DFT results

## SiMe3(OH) adsorbed on bare Ir(111), coverage 0.98 × 10¹⁴ cm⁻², molecular state
rev-vdW-DF2 results
shortest bond from adsorbate O to surface Ir: 2.24 Å